When the reaction Mo(CO)6 → Mo(CO)5* + CO* at a full inhibitor layer of 1-octanethiol (bound by OctSH → C8H17S* + ½ H2; 5.9 per nm²), less one molecule per cell, on clean Mo(110) (1.54 nm² supercell, gas pressure 10 Pa) is calculated with transition-state theory on rev-vdW-DF2//r²SCAN+rVV10 (remark: not checked against measurements; from a constrained structure, not a true saddle; the reference layer relaxed to a lower form; the top may be a constrained point on the way into the layer; with estimated vibrations), the log10 of the rate constant from the adsorbed state in s⁻¹ at 250 °C is -28.7.

When the reaction Mo(NtBu)2(NMe2)* + H2 → MoH(NtBu)(NHtBu)(NMe2)* on methylated amorphous SiO2 (a model of SiOCH), with 2.8 Si-CH3 and 1.4 OH per nm², carrying the product of O-H* + Mo(NtBu)2(NMe2)2 → O-Mo(NtBu)2(NMe2)* + HNMe2 (1.45 nm² cell, gas at 10 Pa) is calculated with transition-state theory on optB88-vdW//r²SCAN+rVV10 (remark: not checked against measurements; one patch of a glass that a learned potential made; the reference surface relaxed to a lower form; the slab may have a lower form; with estimated vibrations), the log10 of the rate constant from the adsorbed state in s⁻¹ at 250 °C is -4.3.

We ran transition-state theory on rev-vdW-DF2//r²SCAN+rVV10 on the reaction [C6H5N]H* + Ru(EtCp)(NC4H4) → [C6H5N]Ru(NC4H4)* + EtCpH (Ru(EtCp)(NC4H4) = (ethylcyclopentadienyl)(pyrrolyl)ruthenium) at a full inhibitor layer of aniline (bound by aniline → C6H6N* + ½ H2; 1.9 per nm²) on clean Ru(0001) (1.57 nm² supercell, gas pressure 10 Pa) (remark: not checked against measurements; a higher saddle may lie on the way; other bonds change too; with estimated vibrations) and found that its log10 of the rate constant from the adsorbed state in s⁻¹ at 250 °C is -3.8.

We ran transition-state theory on optB88-vdW//r²SCAN+rVV10 on the reaction N-H* + Ru(EtCp)(dmpd) → N-Ru(dmpd)* + EtCpH (Ru(EtCp)(dmpd) = (2,4-dimethylpentadienyl)(ethylcyclopentadienyl)ruthenium) at a full inhibitor layer of acetylacetone (enol) (bound by Hacac + NH2* → C5H7O2* + NH3; 3.4 per nm²), less one molecule per cell, on amorphous Si3N4 with surface densities of 4.3 NH2 and 4.3 NH per nm² (1.16 nm² supercell, gas pressure 10 Pa) (remark: not checked against measurements; a spectator ligand has slipped on or left its metal; crowded by its periodic images; its edge-sharing tetrahedra may be unusually reactive; one patch of a glass that a learned potential made; the slab has a lower form; with estimated vibrations) and found that its log10 of the rate constant from the adsorbed state in s⁻¹ at 250 °C is -19.1.

We ran transition-state theory on ωB97M-V//r²SCAN+rVV10 on the reaction Hf(NEtMe)4 → HfC12H32N4(H)* (in which the surface's O-H bond parts, with what it took from the surface in brackets; Hf(NEtMe)4 = tetrakis(ethylmethylamido)hafnium) at a full inhibitor layer of butanethiol (bound by BuSH + OH* → C4H9S* + H2O; 3.3 per nm²), less one molecule per cell, on amorphous HfO2 with 6.7 OH per nm² (1.19 nm² cell, gas at 10 Pa) (remark: not checked against measurements; from a constrained structure, not a true saddle; one patch of a glass that a learned potential made; with estimated vibrations) and found that its log10 of the rate constant from the adsorbed state in s⁻¹ at 250 °C is 8.7.

When the reaction [C11H19O2]* + Hf(NMe2)4 → NMe2* + [C11H19O2]Hf(NMe2)3* (Hf(NMe2)4 = tetrakis(dimethylamido)hafnium) at a full inhibitor layer of 2,2,6,6-tetramethyl-3,5-heptanedione (enol) (bound by Hthd → C11H19O2* + ½ H2; 1.3 per nm²) on clean W(110) (1.48 nm² supercell, gas pressure 10 Pa) is calculated with transition-state theory on optB88-vdW//r²SCAN+rVV10 (remark: not checked against measurements; from a constrained structure, not a true saddle; with estimated vibrations), the log10 of the rate constant from the adsorbed state in s⁻¹ at 250 °C is -40.4.

When the reaction Si-H* + MoCp2H2 → Si-MoH(C5H5)2* + H2 (MoCp2H2 = bis(cyclopentadienyl)dihydridomolybdenum) on silicon (100) surface, 2×1 dimer reconstruction, with one hydrogen atom on each dimer atom (1.18 nm² supercell, gas pressure 10 Pa) is calculated with transition-state theory on optB88-vdW//r²SCAN+rVV10 (remark: r2SCAN+rVV10 missed its lab check on sticking probabilities; with estimated vibrations), the log10 of the rate constant from the adsorbed state in s⁻¹ at 250 °C is -3.9.

We ran transition-state theory on optB88-vdW//r²SCAN+rVV10 on the reaction [C2H5S]* + Hf(NMe2)4 → NMe2* + [C2H5S]Hf(NMe2)3 (Hf(NMe2)4 = tetrakis(dimethylamido)hafnium) at a full inhibitor layer of ethanethiol (bound by EtSH → C2H5S* + ½ H2; 6.1 per nm²), less one molecule per cell, on clean Cu(111) (1.48 nm² supercell, gas pressure 10 Pa) (remark: not checked against measurements; from a constrained structure, not a true saddle; with estimated vibrations) and found that its log10 of the rate constant from the adsorbed state in s⁻¹ at 250 °C is -10.4.

When the reaction Ti(NMe2)4 → Ti(NMe2)3* + NMe2* (Ti(NMe2)4 = tetrakis(dimethylamido)titanium) on amorphous TiO2 with 4.1 OH per nm² (1.46 nm² cell, gas at 10 Pa) is calculated with transition-state theory on HSE06-D3(BJ)//r²SCAN+rVV10 (remark: r2SCAN+rVV10 missed its lab check on sticking probabilities; a higher saddle may lie on the way; one patch of a glass that a learned potential made; with estimated vibrations), the log10 of the rate constant from the adsorbed state in s⁻¹ at 250 °C is 11.7.

We ran transition-state theory on optB88-vdW//r²SCAN+rVV10 on the reaction O-[C2H5]* + MoO2Cl2 → O-MoOCl2(O[C2H5])* at a full inhibitor layer of iodoethane (bound by EtI + H* → C2H5* + HI; 4.5 per nm²), less one molecule per cell, on amorphous Al2O3 with 7.2 OH per nm² (1.11 nm² cell, gas at 10 Pa) (remark: not checked against measurements; one patch of a glass that a learned potential made; the slab has a lower form; with estimated vibrations) and found that its log10 of the rate constant from the adsorbed state in s⁻¹ at 400 °C is -5.2.

When the reaction Mo(NtBu)2(NMe2)2 → Mo(NtBu)2(NMe2)* + NMe2* (Mo(NtBu)2(NMe2)2 = bis(tert-butylimido)bis(dimethylamido)molybdenum) at a full inhibitor layer of trimethoxy(propyl)silane (bound by Si(nPr)(OMe)3 → SiC5H13O2* + CH3O*; 1.7 per nm²), less one molecule per cell, on bare TiN(100) (1.78 nm² cell, gas at 10 Pa) is calculated with transition-state theory on optB88-vdW//r²SCAN+rVV10 (remark: not checked against measurements; from a constrained structure, not a true saddle; with estimated vibrations), the log10 of the rate constant from the adsorbed state in s⁻¹ at 250 °C is -1.8.